Computed values

## Pt8Ga3Ge (space group Pm)
DFT-r2SCAN results
Ge 4s PDOS per atom integrated over occupied states: 1.4
occupied Ge 4s band center relative to the Fermi level: -10.07 eV
Ge 4p PDOS per atom integrated over occupied states: 2.7
occupied Ge 4p band center relative to the Fermi level: -5.29 eV

## YAcO2S (space group P4mm)
DFT-r2SCAN results
average volume per atom: 21.5 A^3/atom

## AgSb4 (space group P21/c)
r2SCAN+rVV10 results
interband ε_2 at 3 eV: 20
interband ε_2 at 5 eV: 6.3

## BaRh2Si2 (space group I4/mmm)
DFT-r2SCAN results
free-carrier plasma frequency: 3.35 eV
root mean square (RMS) electron velocity on the Fermi surface: 6.29 ×10⁵ m/s
product of electrical resistivity ρ and carrier mean free path λ: 28.7 ×10⁻¹⁶ Ω m²
smallest principal plasma frequency: 2.96 eV
ω_p,max: 4.03 eV
product of bulk resistivity and mean free path (ρ_0λ) along the optimal axis: 22.9 ×10⁻¹⁶ Ω m²

## Cs3LaBi2Te6 (space group C2/m)
r2SCAN+rVV10 results
formation energy relative to the convex hull: 7 meV per atom
cohesive energy (E_coh): 3.30 eV/atom
calculated density: 5.77 g cm⁻³
E_form (SOC): -1.028 eV/atom

## Nb6NiAl2 (space group P-62m)
DFT-r2SCAN results
formation enthalpy: -0.19 eV/atom

## Y2PdGa7 (space group P4mm)
DFT-r2SCAN results
interband ε_2 at 0.5 eV: 67
interband ε_2 at 0.75 eV: 56
interband ε_2 at 1 eV: 43
interband ε_2 at 1.25 eV: 47
interband ε_2 at 1.5 eV: 40
interband ε_2 at 2 eV: 33

## Nd4Ni7In8 (space group Cmmm)
DFT-r2SCAN results
neodymium 5d density of states at the Fermi energy per eV per neodymium atom: 0.56
nickel 3d density of states at the Fermi energy per eV per nickel atom: 0.53
indium 5s density of states at the Fermi energy per eV per indium atom: 0.037
indium 5p density of states at the Fermi energy per eV per indium atom: 0.33

## Mn3Pt12In (space group P4/mmm)
DFT-r2SCAN results
manganese 3d density of states at the Fermi energy per eV per manganese atom: 0.19
platinum 5d density of states at the Fermi energy per eV per platinum atom: 0.82
indium 5s density of states at the Fermi energy per eV per indium atom: 0.11
indium 5p density of states at the Fermi energy per eV per indium atom: 0.099

## Ba2FeF6 (space group Cmce)
r2SCAN+U results
bulk modulus B_0: 59 GPa

## BiMgIO6 (space group P312)
DFT-r2SCAN results
computed smallest direct gap including spin–orbit coupling (SOC): 1.83 eV

## Li2SnBr4 (space group C2/m)
r2SCAN+rVV10 results
hole effective mass along the b axis: 0.56 m_e
m_h* (4° from a): 0.61 m_e
hole effective mass at 4° from the c* axis: 8.0 m_e

## K3PrTm2Te6 (space group C2/m)
r2SCAN+rVV10 results
average partial charge on potassium by Bader partitioning: 0.79 e
average partial charge on praseodymium by Bader partitioning: 1.79 e
average partial charge on thulium by Bader partitioning: 1.82 e
average partial charge on tellurium by Bader partitioning: -1.30 e

## Tl2PaPu2S6 (space group C2/m)
r2SCAN+rVV10 results
Pa spin moment magnitude (with SOC): 0.72 μ_B
Pu spin moment magnitude (with SOC): 4.55 μ_B

## BaSr5Au4 (space group C2/m)
DFT-r2SCAN results
nearest-neighbour Sr–Au distance: 3.21 Å
nearest-neighbour Ba–Au distance: 3.39 Å

## Na4NiF6 (space group R-3c)
r2SCAN+U results
N_v at 300 K: 5.6e+20 per cm³
separation of the two highest valence bands in the VBM spin channel: 0.00 eV
energy separation between the spin-up and spin-down valence-band maxima: 0.11 eV

## Sr2Al2GeO7 (space group P21)
r2SCAN shifted to the HSE06 gap results
static refractive index n(0): 1.68
ε_inf: 2.81
optical constant n at 589 nm: 1.69
zero-frequency electronic birefringence Δn(0): 0.021
optical anisotropy Δn (589 nm): 0.022
reciprocal dispersive power: 57

## YScNiCu (space group F-43m)
DFT-r2SCAN results
Cu 3d PDOS per atom integrated over occupied states: 9.7
occupied Cu 3d band center relative to the Fermi level: -3.35 eV

## Ni3GaAl2 (space group P4/mmm)
DFT-r2SCAN results
small-sphere absorption in water over the 400–700 nm range: 20 μm²/μm³
small-sphere absorption in water over the 700–1350 nm range: 10 μm²/μm³

## TiIrGe (space group Ima2)
DFT-r2SCAN results
net μ_spin (SOC): 0.44 μB per formula unit

## Rb2Zn2TeO6 (space group C2/m)
DFT-r2SCAN results
formation enthalpy: -1.54 eV/atom

## Ba2Mg2GeSi (space group P-6m2)
DFT-HSE06 results
computed E_g (direct): 0.35 eV
computed energy gap including spin-orbit interaction: 0.22 eV
computed smallest direct gap including spin–orbit coupling (SOC): 0.30 eV

## NaBaYCl6 (space group P-31c)
r2SCAN+rVV10 results
nearest-neighbour Y–Cl distance: 2.64 Å
nearest-neighbour Na–Cl distance: 2.75 Å
nearest-neighbour Ba–Cl distance: 3.07 Å

## Cr2Rh6Pt (space group C2/m)
DFT-r2SCAN results
density of electronic states at ε_F: 1.05 per eV per atom

## Fe2Ni (space group C2/m)
r2SCAN+SOC results
magnetic anisotropy energy density: 0.92 MJ/m³
magnetocrystalline anisotropy energy: 0.066 meV per magnetic atom
anisotropy field: 1.1 T
magnetic hardness parameter κ: 0.50
upper limit of the energy product: 927 kJ/m³
magnetic polarization J (spin only): 2.16 T

## Ti2GaAl (space group P4/mmm)
DFT-r2SCAN results
nearest-neighbour Ti–Ga distance: 2.79 Å
shortest Al–Al bond length: 2.80 Å

## YPtAl2 (space group Cmcm)
DFT-r2SCAN results
ρλ product along the least favorable axis: 29.3 ×10⁻¹⁶ Ω m²

## Y2WO4(TeO3)2 (space group C2/c)
DFT-r2SCAN results
electron effective mass at 6° from the normal to the ab plane: 4.6 m_e
electron effective mass along b: 11 m_e
electron m* at 6° relative to the a axis: 14 m_e

## Fe6O5F7 (space group P1)
r2SCAN+U results
C11: 178 GPa
C12: 123 GPa
C13: 116 GPa
C22: 210 GPa
C23: 104 GPa
C33: 252 GPa

## La2Rh3Cu7 (space group P2/m)
DFT-r2SCAN results
lightness in the CIE L*a*b* color space: 82
CIELAB a*: 0.00
b* coordinate in CIELAB colour space: 5
C* value in CIELAB color space: 5

## In15GaSn4 (space group P4/mmm)
DFT-r2SCAN results
Ga 4p PDOS per atom integrated over occupied states: 1.7
occupied Ga 4p band center relative to the Fermi level: -3.50 eV
Sn 5s PDOS per atom integrated over occupied states: 1.6
occupied Sn 5s band center relative to the Fermi level: -6.48 eV
Sn 5p PDOS per atom integrated over occupied states: 2.3
occupied Sn 5p band center relative to the Fermi level: -3.06 eV

## ScNbPd14 (space group P4/mmm)
DFT-r2SCAN results
nearest-neighbour Nb–Pd distance: 2.74 Å
shortest Pd–Pd bond length: 2.76 Å
nearest-neighbour Sc–Pd distance: 2.77 Å